Calculated properties

HfO₂(1̄11) (monoclinic phase), bare surface modified by O → S exchange at 3.1 nm⁻², recoil ejection of S from the surface, individual trajectory of sulfur recoiling perpendicularly outward from the very top of the slab, initial kinetic energy 7.964 eV, 2 S–Hf bonds to the surface, 0 K, 1.31 nm² cell by r²SCAN molecular dynamics → sphere-integrated magnetic moment on the S after 95.75 fs 0.84 μ_B
initially bare Cu(110), then modified (added S: 2.8 per nm²), recoil ejection of S from the surface, kick along the outward normal to the S atom, which has 5 S-Cu bonds to the surface and is outermost, 0.72 nm² cell at 0 K, one trajectory after a recoil of 5.594 eV by r²SCAN molecular dynamics → sphere-integrated magnetic moment on the S after 9.22 fs 0.00 μ_B, sphere-integrated magnetic moment on the S after 19.88 fs 0.00 μ_B, sphere-integrated magnetic moment on the S after 33.39 fs 0.00 μ_B, sphere-integrated magnetic moment on the S after 48.54 fs 0.75 μ_B, sphere-integrated magnetic moment on the S after 72.48 fs 0.91 μ_B, sphere-integrated magnetic moment on the S after 106.46 fs 0.97 μ_B